[r2SCAN] Ba4YSn3O12 (space group Im-3m): EFG Vzz (Ba) = 2.11 ×10²¹ V/m², asymmetry parameter of the electric field gradient at Ba = 0.00, modulus of the barium nuclear quadrupole coupling e²Qq/h = 12.0 MHz, maximum barium nuclear quadrupole resonance (NQR) frequency = 6.02 MHz, EFG Vzz (Y) = 0.00 ×10²¹ V/m², EFG Vzz (Sn) = -13.9 ×10²¹ V/m²
[r2SCAN] Ta3Pd2 (space group No. 139): EFG Vzz (Pd) = -8.67 ×10²¹ V/m², asymmetry parameter of the electric field gradient at Pd = 0.00, modulus of the palladium nuclear quadrupole coupling e²Qq/h = 138 MHz, maximum palladium nuclear quadrupole resonance (NQR) frequency = 41.5 MHz